DFT results

At the PBEsol on rescaled r2SCAN geometries level, a free-standing [010] nanowire (d = 0.81 nm) of TiSi2 in #70 (with a the shortest axis and c the longest, 30 atoms per repeat, as Ti10Si20, 300 K, current along the wire) (remark: not checked against measurements; partly reconstructed from the ideal cut; functionals differ widely on its moments; very sensitive to the Fermi level) shows a conductance in the ballistic limit of 1.83 G₀, a ballistic conductance per unit cross-sectional area of 0.281 ×10¹⁵ S/m², a specific ballistic conductance (G/A) divided by its bulk value of 0.470, a conductivity normalised by its bulk value at the same constant τ of 0.142 and a majority-spin fraction of the ballistic conductance of 54 %.
According to r2SCAN+rVV10, tetragonal (P42/nmc) Hf0.5Zr0.5O2 with Mn on 3.12% of the cation sites and compensating vacancies on 1.56% of the O sites (stress-free, one quasi-random Zr16Hf15MnO63 cell) has an average effective coordination number of O of 3.3 and a mean bond length at O sites of 2.145 angstrom.